Simulation summary

| Crystal | Space group | System | Method | Remark | Result |
|---|---|---|---|---|---|
| CaCd2P2 | P-3m1 | -2% biaxial strain in the (0001) plane | LDA | - | strain energy 8.879 meV per atom; average in-plane stress (tensile positive) -3.468 GPa |
| trigonal Rh3Zn2Sb | P-3m1 | -2.4% strain applied along the [11-20] axis | PET-MAD-S 1.6 (machine-learned potential) | - | strain energy 3.529 meV per atom; axial stress under uniaxial loading (tensile positive) -2.925 GPa |
| GeSe2 | Fdd2 | +5.4% shear strain between [100] and [010] | r²SCAN | - | strain energy 3.716 meV per atom; shear stress τ 0.721 GPa |
| monoclinic KTlO | C2/m | -3.6% strain applied along the [010] axis | PET-OMat-S (machine-learned potential) | - | strain energy 4.348 meV per atom; axial stress under uniaxial loading (tensile positive) -1.613 GPa |
| orthorhombic BaLa2O4 | Cmcm | -0.75% strain applied along the [100] axis | PET-MAD-S 1.6 (machine-learned potential) | - | strain energy 0.457 meV per atom; axial stress under uniaxial loading (tensile positive) -1.120 GPa |
| trigonal Hf2ZrSn2Se10 | P-3m1 | +2% (0001) biaxial strain, out-of-plane dimension fixed | PET-MAD-S 1.6+D3(BJ) (machine-learned potential) | - | strain energy 8.739 meV per atom; average in-plane stress (tensile positive) 2.595 GPa |
| trigonal GaAl5P6 | P31m | +0.5% strain applied along the [11-20] axis | GGA-PBEsol | - | strain energy 0.189 meV per atom; axial stress under uniaxial loading (tensile positive) 0.625 GPa |
| CoNiSi2 | Pmn21 | +3.6% shear strain between [010] and [001] | PET-OMAD-S (machine-learned potential) | - | strain energy 6.708 meV per atom; shear stress τ 5.134 GPa |
| triclinic Pt7Ni4 | P-1 | +2% (010) biaxial strain, out-of-plane dimension fixed | GGA-PBEsol | doubtful | strain energy 17.71 meV per atom |
| cubic BaSrAgBi | F-43m | ε_biax = +2% in the (111) plane | r²SCAN | - | strain energy 4.483 meV per atom; average in-plane stress (tensile positive) 1.085 GPa |
| triclinic AgSb2F12 | P-1 | ε_biax = -1.6% in the (001) plane | r2SCAN+D3(BJ) | - | strain energy 0.923 meV per atom; average in-plane stress (tensile positive) -0.600 GPa |
| rhombohedral CsHgN3O6 | R3 | ε_biax = -1.5% in the (0001) plane | GGA-PBEsol | - | strain energy 1.069 meV per atom; average in-plane stress (tensile positive) -0.603 GPa |
| tetragonal Sr2Sc2O5 | P4/mmm | ε_biax = -1.5% in the (100) plane | MACE-MPA-0+D3(BJ) (machine-learned potential) | - | strain energy 1.789 meV per atom; average in-plane stress (tensile positive) -1.542 GPa |
| tetragonal USn3 | P4/mmm | ε_biax = +1.5% in the (110) plane | SevenNet-0 (machine-learned potential) | - | strain energy 3.079 meV per atom; average in-plane stress (tensile positive) 1.342 GPa |
| triclinic ReWCr10 | P-1 | ε_biax = +3% in the (001) plane | r²SCAN | doubtful | strain energy 33.00 meV per atom |
| B2AsBi | R3m | +1% uniaxial strain along [11-20] | PET-MAD-S 1.6+D3(BJ) (machine-learned potential) | - | strain energy 1.008 meV per atom; axial stress under uniaxial loading (tensile positive) 1.958 GPa |
| monoclinic ordered Sc0.75In0.25N | C2/c | +3% (001) biaxial strain, out-of-plane dimension fixed | MACE-MPA-0 (machine-learned potential) | - | strain energy 27.70 meV per atom; average in-plane stress (tensile positive) 11.85 GPa |
| tetragonal Gd2CuO4 | I4/mmm | -2.4% strain applied along the [100] axis | MACE-MPA-0 (machine-learned potential) | - | strain energy 4.725 meV per atom; axial stress under uniaxial loading (tensile positive) -4.915 GPa |
| Ca2B2SiO7 | P-421m | -2% uniaxial strain along [100] | r²SCAN | - | strain energy 3.664 meV per atom; axial stress under uniaxial loading (tensile positive) -5.481 GPa |
| orthorhombic In4P2BiSb | Pmm2 | [100] axis strained by -1.5%, remaining dimensions unchanged | PBEsol+D3(BJ) | - | strain energy 1.922 meV per atom; axial stress under uniaxial loading (tensile positive) -1.419 GPa |
| scheelite-type SrWO4 | - | -3.6% (110) biaxial strain, out-of-plane dimension fixed | r²SCAN | doubtful: two programs disagree under PBEsol | strain energy 24.17 meV per atom |
| ZnAl4As4S | R3m | -2.4% biaxial strain in the (0001) plane | MACE-MPA-0+D3(BJ) (machine-learned potential) | - | strain energy 12.86 meV per atom; average in-plane stress (tensile positive) -3.941 GPa |
| K2NiF4-type Ba2SnO4 | - | strained +3% in shear between [110] and [001] | GGA-PBEsol | - | strain energy 1.966 meV per atom; shear stress τ 1.281 GPa |
| tetragonal UOsGa5 | P4/mmm | ε_biax = +1% in the (100) plane | CHGNet 0.3.0 (machine-learned potential) | - | strain energy 0.475 meV per atom; average in-plane stress (tensile positive) 0.526 GPa |